{"formula": "glassy N₁₃Pd₂₁Zr₆₆", "xc": "r²SCAN", "remark": "a learned potential made the glass", "harmonic heat capacity (500 K) [J/(g K)]": 0.286, "harmonic heat capacity (600 K) [J/(g K)]": 0.289}
{"formula": "amorphous W64Ta36", "xc": "r²SCAN", "remark": "a learned potential made the glass", "density [g/cm³]": 17.612, "mean coordination": 12.83, "mean bond length [Å]": 2.926, "formation energy [eV/atom]": 0.278}
{"formula": "glassy Si₀.₆₃Sr₀.₂₁K₀.₁₆O₁.₅₅", "xc": "r²SCAN+rVV10", "remark": "a learned potential made the glass", "electronic dielectric constant": 2.40, "static dielectric constant": 7.19}
{"formula": "glassy Al₀.₅₉Mg₀.₄₁O₁.₂₉₅", "xc": "r²SCAN", "remark": "a learned potential made the glass", "static dielectric constant": 9.551}
{"formula": "glassy Ge₅₀Sb₁₁Se₃₉", "xc": "r²SCAN+rVV10", "remark": "a learned potential made the glass", "density [g/cm³]": 5.04}
{"formula": "amorphous La-doped SiO₂ (8 cation % La)", "xc": "a learned potential", "density [g/cm³]": 2.497, "number density [atoms/nm³]": 65.123, "mean coordination of the cations": 4.153}
{"formula": "glassy Si₀.₉₃Zr₀.₀₇O₂", "xc": "r²SCAN+rVV10", "remark": "a learned potential made the glass", "density [g/cm³]": 2.414, "Young's modulus [GPa]": 66.239, "mean coordination of the cations": 4.065, "mean bond length [Å]": 1.652, "formation energy [eV/atom]": -2.996}
{"formula": "glassy Hf₀.₆₃La₀.₃₂Ta₀.₀₅O₁.₈₆₅", "xc": "r²SCAN with HSE06's shift", "remark": "a learned potential made the glass", "calculated Tauc gap [eV]": 5.345, "refractive index at 633 nm": 2.065}
{"formula": "amorphous As48Si8Se26Te18", "xc": "r²SCAN+rVV10", "remark": "a learned potential made the glass; this method failed its lab check; its conductivities tend to be low", "Allen-Feldman thermal conductivity (100 K) [W/(m K)]": 0.121, "Allen-Feldman thermal conductivity (150 K) [W/(m K)]": 0.127, "Allen-Feldman thermal conductivity (200 K) [W/(m K)]": 0.129, "Allen-Feldman thermal conductivity (250 K) [W/(m K)]": 0.131, "Allen-Feldman thermal conductivity (400 K) [W/(m K)]": 0.132, "Allen-Feldman thermal conductivity (500 K) [W/(m K)]": 0.132}
{"formula": "amorphous Si85Y15 oxide", "xc": "r²SCAN+rVV10", "remark": "a learned potential made the glass", "harmonic heat capacity (500 K) [J/(g K)]": 0.857, "harmonic heat capacity (600 K) [J/(g K)]": 0.911}
{"formula": "amorphous Ge44Sb20Te30Se6", "xc": "r²SCAN+rVV10", "remark": "a learned potential made the glass", "density [g/cm³]": 5.53}
{"formula": "glassy SiTaYOxNy (Si:Ta:Y = 56:22:22, O:N = 77:23)", "xc": "HSE06", "remark": "a learned potential made the glass", "calculated gap with tail states [eV]": 3.949}